Calculations on Nb₂MoWS₆Se₂ [P1, no. 1] with HSE06+D3(BJ) (remark: doubtful) yield a calculated band gap of 0.32 eV.
Calculations on Ba₃CaTe₂Se₂ [Cmmm, no. 65] with DFT-HSE06 yield a calculated band gap of 2.43 eV.